Simulation summary

Y4AuGaO (P2_1/m), Au_Ga^{×}, 28-atom cell by r2SCAN => density of states within about 0.4 eV of the Fermi level 0.492 states/eV per atom
BaSr3Ni2Bi2O12 (P-4m2) by vdW-DF2 => density of states within about 0.4 eV of the Fermi level 0.273 states/eV per atom
Au3Sn2Sb (C2/c) by PBEsol => density of states within about 0.4 eV of the Fermi level 0.381 states/eV per atom, shear modulus (Hill average) 17.75 GPa, Young's modulus (Hill average) 49.43 GPa, Poisson's ratio (Hill average) 0.393, longitudinal speed of sound in a polycrystal 3.073 km/s, transverse speed of sound in a polycrystal 1.292 km/s
Ag4Cu3 (R-3m), N_i^{×}, 28-atom cell by PBEsol => density of states within about 0.4 eV of the Fermi level 0.304 states/eV per atom
Hf4NbCN4 (R3m), V_Hf^{×} (site 4 of 4), 30-atom cell by PBEsol (remark: doubtful: it relaxed to a cell whose proportions differ from the given one's by over 8%) => density of states within about 0.4 eV of the Fermi level 0.268 states/eV per atom
Cs2TaBr4I2 (I4/mmm) by vdW-DF2 => density of states within about 0.4 eV of the Fermi level 0.812 states/eV per atom
Hf3S3Se2Te (P3m1), As_Te, 1 in 4 by r2SCAN+D3(BJ) => density of states within about 0.4 eV of the Fermi level 0.101 states/eV per atom
PuCoAl (P-62m) by r2SCAN (remark: doubtful) => density of states within about 0.4 eV of the Fermi level 1.280 states/eV per atom, spin polarisation near the Fermi level 46.00 %, largest spin moment on one atom 4.682 μB
CrB-type YSi (Cmcm), Hf substituting for Y, 1 in 16 by HSE06 => density of states within about 0.4 eV of the Fermi level 0.400 states/eV per atom
pentavanadium octasulfide (C2/m), Ni_V (site 1 of 3), 1 in 10 by PBEsol => density of states within about 0.4 eV of the Fermi level 0.726 states/eV per atom, spin polarisation near the Fermi level 11.39 %, net spin moment of the cell 3.962 μB, largest spin moment on one atom 1.276 μB
Mg4Pt2PdAu (R-3m), neutral Mg vacancy (14-fold site), 32-atom cell by HSE06 => density of states within about 0.4 eV of the Fermi level 0.297 states/eV per atom
Hf3TiC4 (Pmmm) by r2SCAN => density of states within about 0.4 eV of the Fermi level 0.128 states/eV per atom